formula	functional	shortest Rh-Rh distance [Å]
the Σ9 (552)/(-1-12)[1-10] asymmetric tilt grain boundary in fcc Rh	r2SCAN	2.38